[DFT (r2SCAN)] non-crystalline Ga-Zn oxide of metal composition Ga:Zn = 1:2, Zn atom (bonded to 3 O; to 4 O without the defect; 2.20 Å from the defect) at an O vacancy (charge 0; the missing O was bonded to 1 Ga and 2 Zn; nearest metals Zn at 1.3 Å, Ga at 1.6 Å, Zn at 2.2 Å, Zn at 3.4 Å and Ga at 3.4 Å) (remark: not checked against measurements; a learned potential made the glass; with the core hole its sign may differ): initial-state ΔBE(Zn 1s) vs. the Zn mean in the defect-free film = 0.99 eV, initial-state Zn 1s core-level binding energy shift relative to the same atom in the defect-free structure = 1.04 eV
[DFT (r2SCAN)] amorphous In-Zn oxide (In:Zn = 1:5), Zn atom (bonded to 4 O; 3.77 Å from the defect) at interstitial H (charge -1; as H on metal; nearest metals Zn at 1.6 Å, Zn at 1.6 Å, Zn at 2.6 Å, Zn at 2.7 Å and Zn at 2.9 Å) (remark: not checked against measurements; a learned potential made the glass; the structure isn't a minimum in HSE06; usually not the lowest form at this charge; includes a lasting rearrangement of the glass; without the cell's charged background, about 0.2 eV higher per unit of positive charge; with the core hole its sign may differ): initial-state ΔBE(Zn 1s) vs. the Zn mean in the defect-free film = 0.20 eV, initial-state Zn 1s core-level binding energy shift relative to the same atom in the defect-free structure = -0.03 eV